Computed values

compound	system	functional	vacuum level (VL) shift due to the adsorbate, referenced to the adsorbate-free surface [eV]
(101) face of alpha-cristobalite SiO2 carrying 4.9 hydroxyls per square nanometre as single silanols	intact adsorbed HfI4, adsorbed at a surface density of 0.61 × 10¹⁴ per cm²	r²SCAN on r²SCAN+rVV10 geometries	0.36